Calculations on diffusion of the pair of substitutional S and a vacancy on Ni sites along the Σ3 (111)[1-10] symmetric tilt grain boundary in CsCl-type NiAl with PBEsol (remark: not checked against measurements) yield a segregation energy from the same defect in bulk NiAl (negative if bound) of -1.64 eV.